[r²SCAN] GeHfRu2 (P4/mmm), on the lattice of TiRu2Ge: avg. NN distance r_NN = 2.621 Å, average nearest-neighbor distance at the 8-coordinate Hf site = 2.621 Å
[r²SCAN] CdO6PtSn2 (Cmmm), +1.5% uniaxial strain along [001], other dimensions held: avg. NN distance r_NN = 2.070 Å, smallest first-neighbour distance of oxygen = 2.007 Å, maximum first-shell bond length around oxygen = 2.360 Å
[r²SCAN] SrBiBS4 (C2/m), +2.4% biaxial strain in the (100) plane, other dimensions held: avg. NN distance r_NN = 2.192 Å, smallest first-neighbour distance of boron = 1.798 Å, maximum first-shell bond length around boron = 1.814 Å
[HSE06+D3] gallium(II) sulfide (R-3m), +0.75% shear strain between [11-20] and [0001]: avg. NN distance r_NN = 2.329 Å, smallest first-neighbour distance of sulfur = 2.329 Å, maximum first-shell bond length around sulfur = 2.330 Å
[HSE] Mn3S2Te2Zn (Pm), +1.2% shear strain between [001] and [010]: avg. NN distance r_NN = 2.481 Å, smallest first-neighbour distance of tellurium = 2.617 Å, maximum first-shell bond length around tellurium = 2.777 Å
[r²SCAN] CaCuMgSi2 (I-4m2), on the lattice of CaAgMgSi2: avg. NN distance r_NN = 2.653 Å, average nearest-neighbor distance at the 8-coordinate Cu site = 2.815 Å
[r²SCAN] Ge2O6Ti (P-31m), on the lattice of TiSn2O6: avg. NN distance r_NN = 2.001 Å, average nearest-neighbor distance at the 6-coordinate Ge site = 1.987 Å
[r²SCAN] CuPd (P4/mmm), on the lattice of AuCu: avg. NN distance r_NN = 2.709 Å, average nearest-neighbor distance at the 12-coordinate Pd site = 2.742 Å
[r2SCAN+D3(BJ)] ordered ZrSe1.5Te0.5 (P3m1), on the lattice of Pt2Se3Te: avg. NN distance r_NN = 2.638 Å, average nearest-neighbor distance at the 6-coordinate Zr site = 2.657 Å
[GGA-PBEsol] ClLi4N (R-3m), +1% biaxial strain in the (0001) plane, other dimensions held: avg. NN distance r_NN = 2.076 Å, smallest first-neighbour distance of nitrogen = 1.903 Å, maximum first-shell bond length around nitrogen = 2.118 Å
[r²SCAN] In3Ga2Bi5 (R3m), on the lattice of In3Ga2Sb5: avg. NN distance r_NN = 2.746 Å, average nearest-neighbor distance at the 4-coordinate Bi site = 2.771 Å
[r²SCAN] Be7CdS5Se3 (P3m1), +1.5% biaxial strain in the (0001) plane, other dimensions held: avg. NN distance r_NN = 2.175 Å, smallest first-neighbour distance of beryllium = 2.092 Å, maximum first-shell bond length around beryllium = 2.246 Å
[r²SCAN] PtV2 (Fmmm), on the lattice of V2Ni: avg. NN distance r_NN = 2.499 Å, average nearest-neighbor distance at the 12-coordinate Pt site = 2.609 Å
[r²SCAN] CaGa2Si2 (P-3m1) (remark: doubtful: two programs disagree under PBEsol): avg. NN distance r_NN = 2.580 Å
[HSE] Ni4Sb4Ti2Zr (I-42m), +4.5% shear strain between [100] and [001]: avg. NN distance r_NN = 2.497 Å, smallest first-neighbour distance of zirconium = 2.529 Å, maximum first-shell bond length around zirconium = 2.579 Å
[r²SCAN] zinc blende ZnSe, +3.6% shear strain between [110] and [001]: avg. NN distance r_NN = 2.440 Å, smallest first-neighbour distance of zinc = 2.440 Å, maximum first-shell bond length around zinc = 2.467 Å
[HSE] Ca4Se5Sr2Te (C2), +3.38% shear strain between [100] and [010]: avg. NN distance r_NN = 2.991 Å, smallest first-neighbour distance of tellurium = 3.066 Å, maximum first-shell bond length around tellurium = 3.244 Å
[HSE06+D3] ordered In0.5Ga0.5Se (P3m1), +3% shear strain between [11-20] and [0001]: avg. NN distance r_NN = 2.552 Å, smallest first-neighbour distance of indium = 2.605 Å, maximum first-shell bond length around indium = 2.622 Å
[r²SCAN] ordered Sc0.5In0.5N (R3m), -1.5% biaxial strain in the (0001) plane, other dimensions held: avg. NN distance r_NN = 2.099 Å, smallest first-neighbour distance of indium = 2.142 Å, maximum first-shell bond length around indium = 2.158 Å
[r²SCAN] ScCuSn (P63mc), on the lattice of ScPtSn: avg. NN distance r_NN = 2.736 Å, average nearest-neighbor distance at the 7-coordinate Cu site = 2.753 Å
[r²SCAN] CuTe2Y (I-42d), on the lattice of CuInTe2: avg. NN distance r_NN = 2.625 Å, average nearest-neighbor distance at the 4-coordinate Y site = 2.887 Å
[r²SCAN] wolframite-type scandium niobate (P2/c), +3% biaxial strain in the (001) plane, other dimensions held: avg. NN distance r_NN = 1.962 Å, smallest first-neighbour distance of scandium = 2.105 Å, maximum first-shell bond length around scandium = 2.286 Å